Computed values

Zr₆RuTe₂ (#189) by DFT (r2SCAN) => imaginary part of the dielectric constant due to interband transitions at 3 eV 15, imaginary part of the dielectric constant due to interband transitions at 5 eV 7.5
LiCaPb (#187) by DFT (r2SCAN) => imaginary part of the dielectric constant due to interband transitions at 3 eV 7.3, imaginary part of the dielectric constant due to interband transitions at 5 eV 4.8
ReTcO₆ (#225) by DFT (r2SCAN) => imaginary part of the dielectric constant due to interband transitions at 0.5 eV 5.0, imaginary part of the dielectric constant due to interband transitions at 0.75 eV 1.4, imaginary part of the dielectric constant due to interband transitions at 1 eV 0.52, imaginary part of the dielectric constant due to interband transitions at 1.25 eV 0.23, imaginary part of the dielectric constant due to interband transitions at 1.5 eV 0.11, imaginary part of the dielectric constant due to interband transitions at 2 eV 0.40
La₃Zn₇Ga₄ (#12) by DFT (r2SCAN) => imaginary part of the dielectric constant due to interband transitions at 0.5 eV 61, imaginary part of the dielectric constant due to interband transitions at 0.75 eV 47, imaginary part of the dielectric constant due to interband transitions at 1 eV 46, imaginary part of the dielectric constant due to interband transitions at 1.25 eV 45, imaginary part of the dielectric constant due to interband transitions at 1.5 eV 38, imaginary part of the dielectric constant due to interband transitions at 2 eV 28